Calculated properties

| Formula | Functional | Formation energy [eV per atom] |
|---|---|---|
| delta-Ni5Ga3 | PET-OMat-S (machine-learned potential) | -0.37 |